First-principles data

W2CoIr5 (Amm2) | r²SCAN | largest spin magnetic moment in an atom-centered sphere: 1.66 Bohr magnetons
monoclinic MgMn<sub>2</sub>Fe<sub>2</sub>(PO<sub>4</sub>)<sub>4</sub> (Pm) | r2SCAN+U | largest spin magnetic moment in an atom-centered sphere: 4.13 Bohr magnetons
Cs2CeThSe4 (P2/m) | r2SCAN+rVV10 | largest spin magnetic moment in an atom-centered sphere: 1.11 Bohr magnetons
tetragonal Mn<sub>2</sub>NiIr (I-4m2) | r²SCAN | largest spin magnetic moment in an atom-centered sphere: 3.61 Bohr magnetons
orthorhombic BaSrCu<sub>3</sub>AmO<sub>7</sub> (Pmm2) | r2SCAN+U | largest spin magnetic moment in an atom-centered sphere: 5.08 Bohr magnetons
tetragonal SrFe<sub>2</sub>C<sub>2</sub> (I4/mmm) | r²SCAN | largest spin magnetic moment in an atom-centered sphere: 1.32 Bohr magnetons
triclinic RbCoMnCl<sub>6</sub> (P1) | r2SCAN+U+rVV10 | largest spin magnetic moment in an atom-centered sphere: 3.80 Bohr magnetons
rhombohedral BiIn<sub>2</sub>CrO<sub>6</sub> (R3) | r2SCAN+U | largest spin magnetic moment in an atom-centered sphere: 2.47 Bohr magnetons